Simulation summary

| compound | symmetry | system | theory | remark | result |
|---|---|---|---|---|---|
| Ir2MoTa | I4/mmm | - | r2SCAN | - | principal EFG component Vzz at the Ta site 0.20 ×10²¹ V/m²; magnitude of the Ta quadrupole coupling constant 15.5 MHz; position of the highest-frequency peak in the tantalum NQR spectrum 3.32 MHz; principal EFG component Vzz at the Mo site 3.18 ×10²¹ V/m² |
| WScN3 | P2_1/m | missing W atom | r²SCAN with HSE06 band edges | further charges may be stable | transition level ε(0/−) measured down from the CBM 0.40 eV |
| cubic W2ZrO8 | P2_13 | W antisite on the Zr site, under the most favorable growth conditions for the defect | r²SCAN with HSE06 band edges | further charges may be stable | formation energy at the VBM for charge state +2 -5.14 eV; formation energy at the VBM for charge state +1 -2.06 eV; formation energy at the VBM for charge state 0 1.64 eV; formation energy at the VBM for charge state -1 5.91 eV; formation energy at the VBM for charge state -2 11.74 eV |
| RuIr2Te6 | C2/m | - | r2SCAN | - | magnitude of the Ir quadrupole coupling constant 221 MHz; position of the highest-frequency peak in the iridium NQR spectrum 118 MHz |
| InAu2Mg8 | C2/m | - | r2SCAN | - | principal EFG component Vzz at the Au site 10.6 ×10²¹ V/m²; EFG asymmetry (Au) 0.52; magnitude of the Au quadrupole coupling constant 140 MHz; position of the highest-frequency peak in the gold NQR spectrum 73.1 MHz |
| α-GeTe | - | - | PBE0 | - | elastic tensor component C33 33.3 GPa; elastic tensor component C44 31.2 GPa; elastic tensor component C66 36.3 GPa |
| IrRuCoTa | Pmmm | - | r2SCAN | - | TN 283 K; ΘCW -248 K; maximum magnon velocity 99 km s⁻¹; lowest magnon velocity 59 km s⁻¹ |
| GaRh4Cr3 | I4/mmm | - | r²SCAN + spin-orbit coupling | - | m_orb(Ga) for M ∥ c -0.003 μ_B; orbital moment per Ga atom (M ∥ a) -0.001 μ_B |
| Cr2ThB6 | Immm | - | HSE06 + spin-orbit coupling | - | Seebeck coefficient at zero doping and T = 300 K 4 μV K⁻¹; Seebeck coefficient at zero doping and T = 600 K 10 μV K⁻¹; Seebeck coefficient at zero doping and T = 900 K 13 μV K⁻¹ |
| Sc2Ba3TeO9 | P6_3mc | negative charge carriers (e⁻) | r²SCAN + spin-orbit coupling | - | Seebeck coefficient at room temperature and a carrier concentration of 1e+21 cm⁻³ -26 μV K⁻¹ |
| InIr2Si | P2/m | - | r2SCAN | - | principal EFG component Vzz at the Ir site 6.31 ×10²¹ V/m²; EFG asymmetry (Ir) 0.50; magnitude of the Ir quadrupole coupling constant 125 MHz; position of the highest-frequency peak in the iridium NQR spectrum 64.8 MHz |
| HfCo6P4 | P-6m2 | - | r²SCAN + spin-orbit coupling | - | magnetocrystalline anisotropy coefficient -0.083 MJ/m³; E_MAE -0.011 meV per magnetic atom |